Al₃AsPSb (P3m1) was studied in DFT (PBEsol), where its shear modulus (Hill average) equals 36.43 GPa, its Young's modulus (Hill average) equals 92.73 GPa, its elastic constant C11 equals 122.7 GPa, its elastic constant C12 equals 42.62 GPa and its elastic constant C13 equals 36.51 GPa.